DFT results

crystal, case, method, remark, Arrhenius activation energy of the reaction from the adsorbed state (250 °C) [eV], log10 of the rate constant of the reaction from the adsorbed state in s⁻¹ (250 °C), "log10 of the forward rate per site in s⁻¹, ignoring the reverse reaction (250 °C)"
a-SiO2 slab with 4.1 surface OH per nm², "reaction O-H* + Ru(PhEt)(Et-chd) → O-Ru(PhEt)(Et-chd·H)* (Ru(PhEt)(Et-chd) = (1-ethyl-1,4-cyclohexadiene)(ethylbenzene)ruthenium) at a full inhibitor layer of acetic acid (bound by AcOH + OH* → C2H3O2* + H2O; 3.4 per nm²), less one molecule per cell,, surface cell area 1.45 nm², p = 10 Pa", transition-state theory on optB88-vdW//r2SCAN+rVV10, not checked against measurements; a spectator ligand has slipped on or left its metal; an unconfirmed saddle; crowded by its periodic images; one patch of a glass that a learned potential made; the slab has a lower form; with estimated vibrations, 1.60, -2.4, -7.3